First-principles data

At the r2SCAN level, substitutional F at the O site in amorphous InGaZnO4 quenched at 3 K/ps (parent site O, CN = 4: Zn (1.98 Å), In (2.15, 2.17, 2.19 Å)) (remark: a learned potential made the glass; not checked against measurements; one site in one model) shows an E_c − ε(-/+) of -1.44 eV.